{"formula": "MoW6", "sg": "C2/m", "xc": "DFT (r2SCAN)", "d_min(W–first shell) [angstrom]": 2.742, "largest W–ligand distance in the first coordination shell [angstrom]": 2.750}
{"formula": "ordered W0.5Mo0.5Se0.25Te1.75", "sg": "Cm", "xc": "r2SCAN+rVV10", "d_min(W–first shell) [angstrom]": 2.559, "largest W–ligand distance in the first coordination shell [angstrom]": 2.734}
{"formula": "InWOBr4", "sg": "C2/m", "xc": "rev-vdW-DF2", "d_min(W–first shell) [angstrom]": 1.904, "largest W–ligand distance in the first coordination shell [angstrom]": 1.904}
{"formula": "ordered WSTe0.75Se0.25", "sg": "Cm", "xc": "r2SCAN+D3(BJ)", "d_min(W–first shell) [angstrom]": 2.436, "largest W–ligand distance in the first coordination shell [angstrom]": 2.701}
{"formula": "WSr3O6", "sg": "C2/m", "xc": "hybrid DFT (HSE06)", "d_min(W–first shell) [angstrom]": 1.925, "largest W–ligand distance in the first coordination shell [angstrom]": 1.928}
{"formula": "wolframite-type MgWO4", "sg": "P2/c", "xc": "hybrid DFT (HSE06)", "d_min(W–first shell) [angstrom]": 1.789, "largest W–ligand distance in the first coordination shell [angstrom]": 2.125}
{"formula": "WMoSb3", "sg": "Cm", "xc": "DFT (r2SCAN)", "d_min(W–first shell) [angstrom]": 2.696, "largest W–ligand distance in the first coordination shell [angstrom]": 2.932}